Task: estimate the r²SCAN+rVV10 result for one Zr atom on free-standing monolayer h-BN with a six-atom hole (one ring) whose 6 rim atoms each carry one H (at the transition state for passing through).
Answer: magnitude of z relative to the sheet midplane 0.16 Å, QTAIM charge of Zr 1.09 e, Zr magnetic moment (Hirshfeld) 1.33 μ_B, net magnetic moment (spin) 2 μ_B, nearest-neighbour Zr–H distance 1.99 Å and nearest-neighbour Zr–N distance 2.29 Å